Crystal, Space group, System, Method, Remark, Result, measured
(100) Fe2 Ge1 surface, I4/mmm, 7.6 Å film, r²SCAN+rVV10, -, magnetic moment per atom 1.81 μB/atom, -
Ag1 Al1 Y1, P3m1, -, PBEsol, -, D(E) averaged from about 0.4 eV below to about 0.4 eV above EF 0.629 states/eV per atom, -
Mo1 N2 Na4 S2, P-1, -, PET-MAD-S 1.6 (machine-learned potential), -, θD from the mean sound velocity 290.4 K, -
Mo2 Se4 Te2 Zr1, -, "neutral vacancy on the Te sublattice (VTe) (next to 1 Mo and 2 Zr) in a sheet, 27-atom cell", PBEsol, -, vertical distance between the top and bottom atoms 3.758 angstrom; average displacement of first-nearest-neighbor atoms away from the defect site 0.152 angstrom; maximum host-atom displacement 0.295 angstrom, -
B2 ScIr, Pm-3m, "neutral Ir vacancy, 32-atom cell", BEEF-vdW, "doubtful: the moment doesn't fit the electron count, so bands are partly filled on this k-mesh", total spin magnetic moment of the cell 1.226 μB; maximum spin magnetic moment on a single atom 0.043 μB, -
(100) Be2 Ge1 P4 Sn1 surface, I-4, 10.5 Å film, PBEsol, "doubtful: the cells may differ in a second way, such as a distortion that only some of them made, so their differences needn't come from the stated change", γ_surf 1.06 J m-2, -
ordered Ge0.6Si0.4, I-4m2, "Sn replacing Si (SnSi) (site 1 of 2), 1 in 20", r2SCAN, -, theoretical width of the largest electronic gap close to EF 0.658 eV; theoretical ε(lowest unoccupied) − ε(highest occupied) 0.658 eV, "Ge0.6Si0.4 (alloy, amorphous): optical gap 1.41 eV (film, hydrogenated alloy)"
P1 Pt1 Tb1, P-6m2, -, vdW-DF2, -, D(E) averaged from about 0.2 eV below to about 0.2 eV above EF 1.989 states/eV per atom; ⟨vF⟩ 1.009 10⁵ m/s; spin polarisation near the Fermi level -78.56 %; maximum spin magnetic moment on a single atom 5.632 μB, -
Ti12CuNi3, I4/mmm, -, SG4, -, D(E) averaged from about 0.4 eV below to about 0.4 eV above EF 1.200 states/eV per atom, -
Al4 As6 Ga1 In1, Cm, "neutral vacancy on the As sublattice (VAs) (site 1 of 6), 36-atom cell, from the pure elements", LDA, doubtful: it includes the strain energy of another functional's geometry, formation energy 3.92 eV, -
Cr1 K1 Li1 O4, I-4, -, HSE06, -, ΔEf -1.85 eV/atom, -
(010) Co1 Ni3 Pd1 surface, Cm, 6.4 Å film, r2SCAN, -, γ_surf 2.15 J m-2, -
Mn1 Ta2, I4/mmm, "neutral vacancy on the Ta sublattice (VTa), 27-atom cell, Ta-rich", r²SCAN+SOC, -, formation energy 4.57 eV, -
In2 Ir1, -, "(110) thin film, about 9 Å thick, with Mg for the outermost In", HSE06, -, WF 3.83 eV, -
Bi1 Hf2 Pt9, P4/mmm, "neutral vacancy on the Hf sublattice (VHf), 24-atom cell", HSE06, -, D(E) averaged from about 0.4 eV below to about 0.4 eV above EF 0.408 states/eV per atom, -
La2Au4Ga3Si, C222, "In substituting for Au (site 1 of 3), 1 in 12", r²SCAN+D4+SOC, -, D(E) averaged from about 0.4 eV below to about 0.4 eV above EF 0.423 states/eV per atom, -
(110) Cr1 Mo8 surface, I4/mmm, 13.1 Å film, vdW-DF-C09, doubtful: it includes the strain energy of another functional's geometry, γ_surf 3.40 J m-2, -
Co4 Mn3 Si1, I4/mmm, -, vdW-DF2, -, D(E) averaged from about 0.4 eV below to about 0.4 eV above EF 0.616 states/eV per atom; spin polarisation near the Fermi level 69.36 %; maximum spin magnetic moment on a single atom 2.810 μB, -
Ba3 Na1 O9 Ru2, P-3m1, "neutral Na self-interstitial (Na_i), 30-atom cell, from the pure elements", r2SCAN, -, formation energy 0.74 eV, -
Cu1 Fe1 Pt6, P4/mmm, "Zn replacing Cu (ZnCu), 1 in 4", PBEsol, -, "lattice constant a 3.859 angstrom; c 7.673 angstrom; doped-site bond distance d_avg, averaged over the 12 nearest neighbours 2.736 angstrom; ΔV/V (per-atom volumes) 0.328 %", -
Ga2 Mg1 Sr1 Zn1, I-4m2, "Li replacing Ga (LiGa), 1 in 10", r²SCAN+SOC, doubtful: it includes the strain energy of another functional's geometry, substitution energy E_sub 1.12 eV, -
VNb2TaC4, R-3m, "Ge substituting for C (next to 3 Nb and 3 Ta), 1 in 16", r2SCAN, -, substitution energy E_sub 4.21 eV, -
calcium carbonate, P-1, "neutral C self-interstitial (C_i), 30-atom cell, from the pure elements", LDA, doubtful: it includes the strain energy of another functional's geometry, formation energy 4.14 eV, -
HfZn3Ga3, R-3m, -, HSEsol, -, stiffness matrix element C33 166.2 GPa; stiffness matrix element C44 40.22 GPa; ν (Hill average) 0.249; longitudinal sound velocity vl (polycrystalline) 4.530 km s⁻¹; polycrystalline transverse sound velocity 2.617 km s⁻¹; θD from the mean sound velocity 332.7 K, -
cobalt(II) selenide, R-3m, "2D form, 1 layer", r²SCAN+rVV10, -, cleavage energy 0.38 J m-2, -
Sr2Cu4AlGe3, P-4m2, "neutral Cu vacancy (site 2 of 3), 30-atom cell", r²SCAN+SOC, -, D(E) averaged from about 0.4 eV below to about 0.4 eV above EF 0.422 states/eV per atom, -
SmMnSi, P4/nmm, "(100) surface, 5.9 Å film", PBEsol, -, WF 2.96 eV, -
Mo3B2, P4/mbm, "Y substituting for Mo (12-fold site), 16.7% Y", PBEsol, -, D(E) averaged from about 0.4 eV below to about 0.4 eV above EF 0.506 states/eV per atom, -
Bi1 In2 Ni1 Pd1, P3m1, -, HSE06, -, D(E) averaged from about 0.4 eV below to about 0.4 eV above EF 0.391 states/eV per atom, -
Al1 Ga3 In2 N6, R3, "P replacing N (PN) (site 4 of 4), 1 in 12", r2SCAN, -, theoretical width of the largest electronic gap close to EF 1.388 eV; theoretical ε(lowest unoccupied) − ε(highest occupied) 1.388 eV, -
ordered NbAs0.5P0.5, Cm, -, PET-MAD-S 1.6 (machine-learned potential), -, Hill shear modulus 94.66 GPa; VRH Young's modulus 237.9 GPa; ν (Hill average) 0.257, -
(010) Cr1 F4 Na2 surface, P21/c, 9.4 Å film, SCAN+rVV10, -, theoretical E_gap 1.68 eV, -